Computed values

r2SCAN predicts that Ca3Zn4Ga2 [C2/m, #12] has a g(EF) of 0.40 per eV per atom.

r2SCAN predicts that Nb4C3 [R3m] has a g(EF) of 0.36 per eV per atom.